First-principles data

formula, space group, system, functional, remark, highest zone-center phonon frequency [cm⁻¹]
RuCo4NiAl2, "R-3m, rhombohedral", -, PET-OMat-S (machine-learned potential), without LO-TO splitting, 328
C18Br6, "Fdd2, orthorhombic", at 4.5 GPa, HSE06+D3(BJ), without LO-TO splitting, 2301
TiPtNi2Ge2, "P4mm, tetragonal", -, PET-OMat-S (machine-learned potential), without LO-TO splitting, 293
Ir5NiSe8, "F-43m, cubic", -, MACE-MPA-0 (machine-learned potential), without LO-TO splitting, 247